We ran r²SCAN on O_S (5-fold site) in Sc3S4 (P-1) (1 in 16) and found that its lattice parameter a is 3.639 angstrom, its b-axis length is 6.302 angstrom, its cell parameter along the c axis is 6.346 angstrom, its average distance from the dopant site to its 5 nearest neighbors is 2.368 angstrom and its ΔV/V (per-atom volumes) is -3.026 %.

When AlZnCu2Se4 (I-42m) is calculated with r²SCAN, the D(E) averaged from about 0.4 eV below to about 0.4 eV above EF is 0.501 states/eV per atom.

When a slab cut parallel to the (110) plane of Co5Ir4 (about 11 Å thick ({100} on the underlying cubic axes), with Rh for the outermost Co) is calculated with PBEsol, the net magnetization is 0.37 μB per atom.

When Va_P^0 in MgNa3HP2O8 (P-1) (45-atom cell) is calculated with PBEsol, the net spin magnetisation per cell is 1 μB and the largest atomic spin magnetic moment is 0.622 μB.

We ran HSE06 on Hg_i^0 in Hg2SSe (I-42d) (32-atom cell) and found that its theoretical max. energy gap near EF is 0.613 eV and its theoretical gap between the highest occupied and lowest unoccupied levels is 0.613 eV.

We ran rev-vdW-DF2 on Va_H^0 in TaSe2H (R3m) (28-atom cell) (remark: doubtful: the moment doesn't fit the electron count, so bands are partly filled on this k-mesh) and found that its net spin magnetisation per cell is 0.802 μB and its largest atomic spin magnetic moment is 0.141 μB.

When Hf2TiGe2 (P4/mbm) is calculated with HISS, the D(E) averaged from about 0.4 eV below to about 0.4 eV above EF is 0.521 states/eV per atom.

When Hf3S2Se2Te2 (C2) is calculated with r2SCAN+D3(BJ), the hole effective mass (harmonic mean over directions) is 0.282 m_0.

When NbO-type tungsten mononitride is calculated with HSE06, the D(E) averaged from about 0.2 eV below to about 0.2 eV above EF is 0.212 states/eV per atom.

When Sn3InAg (110) (C2/m) (12.7 Å film) is calculated with r²SCAN, the D(E) averaged from about 0.2 eV below to about 0.2 eV above EF is 0.365 states/eV per atom.

When VW2Ta2C5 (110) (I4/mmm) (6.5 Å film) is calculated with PBEsol, the work function Φ is 4.04 eV.

When a neutral Ag vacancy (site 2 of 2) in AuAg3 (I4/mmm) (32-atom cell) is calculated with r²SCAN (remark: doubtful), the D(E) averaged from about 0.4 eV below to about 0.4 eV above EF is 0.253 states/eV per atom.